Calculated properties

When CaInGe [C2/m] is calculated with DFT (r2SCAN), the interband ε2 (3 eV) is 21 and the interband ε2 (5 eV) is 5.5.

When Hf2ZrZn3 [P4/mmm, no. 123] is calculated with DFT (r2SCAN), the interband ε2 (3 eV) is 14 and the interband ε2 (5 eV) is 7.3.

When CaAuSn [Pnma, no. 62] is calculated with DFT (r2SCAN), the interband ε2 (3 eV) is 13 and the interband ε2 (5 eV) is 5.6.

When ZnIn2Ga [R3m, no. 160] is calculated with DFT (r2SCAN), the interband ε2 (3 eV) is 7.8 and the interband ε2 (5 eV) is 1.7.

We ran DFT (r2SCAN) on MnPdAuZn [I-4m2] and found that its interband ε2 (0.5 eV) is 45, its interband ε2 (0.75 eV) is 30, its interband ε2 (1 eV) is 30, its interband ε2 (1.25 eV) is 22, its interband ε2 (1.5 eV) is 17 and its interband ε2 (2 eV) is 13.

We ran DFT (r2SCAN) on Ca3YIn4 [P4/mmm, no. 123] and found that its interband ε2 (0.5 eV) is 36, its interband ε2 (0.75 eV) is 25, its interband ε2 (1 eV) is 21, its interband ε2 (1.25 eV) is 20, its interband ε2 (1.5 eV) is 19 and its interband ε2 (2 eV) is 20.

We ran DFT (r2SCAN) on Ir5CuGa4 [P4/mmm, no. 123] and found that its interband ε2 (0.5 eV) is 27, its interband ε2 (0.75 eV) is 25, its interband ε2 (1 eV) is 30, its interband ε2 (1.25 eV) is 25, its interband ε2 (1.5 eV) is 21 and its interband ε2 (2 eV) is 17.

When Pd2Au8Zn [C2/m, no. 12] is calculated with DFT (r2SCAN), the interband ε2 (0.5 eV) is 45, the interband ε2 (0.75 eV) is 14, the interband ε2 (1 eV) is 8.9, the interband ε2 (1.25 eV) is 9.8, the interband ε2 (1.5 eV) is 12 and the interband ε2 (2 eV) is 12.